At the RPBE//r2SCAN+rVV10 level, the etch step (*O)3ZrF + HF(g) + H2O(g) → (*O)2ZrF2···*OH + H2O(g) (HF adding across the Zr-O back bond, with H2O as the proton's relay; Zr in place of the reacting Si atom) on α-cristobalite SiO2(101) with 4.9 single silanols per nm² (1.63 nm² cell) (remark: not checked against measurements; a better way to the gas may need less) shows a desorption energy E_des of the volatile product of 0.48 eV.
At the HSE06-D3(BJ)//r2SCAN+rVV10 level, the reaction GeH4(g) + Cl* → H* + GeH3Cl(g) (exchange with a surface group; the two bonds swap partners) at a surface Si atom on strained Si(001)-2x1:Cl (−3.0% in-plane, negative for compression) (A = 2.22 nm² per surface cell) (remark: not checked against measurements; includes a rearrangement after desorption) shows a desorption energy E_des (gaseous product) of -0.14 eV.